When ordered Al0.5Ga1.5CO (space group Fmm2) is calculated with SCAN+rVV10, the atomic volume is 11.8 A^3/atom.
When Mn2Pt3 (space group I4/mmm) is calculated with PET-OMat-S (machine-learned potential) (remark: not the ground state), the atomic volume is 15.1 A^3/atom.